Simulation summary

Co2HfSi2 in I4/mmm
functional: DFT (r2SCAN)
ρλ figure of merit for c-axis transport: 8.518 10⁻¹⁶ Ω m²

CuGe2La2Pd in P-6m2, +1.6% uniaxial strain along [1-100]
functional: DFT (r2SCAN)
minimum optical phonon frequency ω_min at the Γ point (imaginary modes negative): 39.09 cm⁻¹

MgGeAs2 in I-42d, at 4.5 GPa
functional: DFT (LDA)
V/N: 22.5 Å3/atom

AlAsPTl in R3m
functional: DFT (r2SCAN)
remark: without LO-TO splitting
highest optical phonon frequency at Γ: 414 cm⁻¹